* dissociative electron ionisation of an isolated AsClBr2 molecule giving neutral AsClBr, Br⁺ and 2 outgoing electrons: B2GP-PLYP-D3(BJ)//ωB97X-D3(BJ) (remark: not checked against measurements) 0 K thermochemical threshold energy 14.21 eV
* electron ionization of gaseous Zr(OH)3 with neutral loss of Zr(OH)2 to leave OH⁺ and 2 free electrons: ωB97M-V//ωB97X-D3(BJ) (remark: not checked against measurements; a ground state's spin is unsure) 0 K thermochemical threshold energy 18.72 eV
* gas-phase electron-impact ion-pair formation e⁻ + (AlBr3)2 → AlBr3⁺ + AlBr3⁻ + e⁻: ωB97M-V//ωB97X-D3(BJ) (remark: not checked against measurements) 0 K thermochemical threshold energy 10.22 eV
* polar dissociation of an isolated SiCl2(NH3) molecule to SiCl2⁻ and NH3⁺ by electron impact: ωB97M-V//ωB97X-D3(BJ) (remark: not checked against measurements) 0 K thermochemical threshold energy 9.89 eV
* dissociative electron ionisation of an isolated TeOCl molecule into TeCl⁺, atomic oxygen and 2 outgoing electrons: CCSD(T)//ωB97X-D3(BJ) (remark: not checked against measurements) 0 K thermochemical threshold energy 12.48 eV
* dissociative electron ionisation of an isolated WH2Cl molecule giving neutral WH2, Cl⁺ and 2 outgoing electrons: PBE0-D3(BJ)//ωB97X-D3(BJ) (remark: not checked against measurements) 0 K thermochemical threshold energy 17.40 eV
* gas-phase dipolar dissociation e⁻ + Y(OH) → Y⁺ + OH⁻ + e⁻: ωB97M-V//ωB97X-D3(BJ) (remark: not checked against measurements; a ground state's spin is unsure; spin-contaminated) 0 K thermochemical threshold energy 10.04 eV
* electron-impact ion-pair formation from gas-phase NbO(OH)3 yielding NbO(OH)2⁺ and OH⁻: B2GP-PLYP-D3(BJ)//ωB97X-D3(BJ) (remark: not checked against measurements) 0 K thermochemical threshold energy 10.94 eV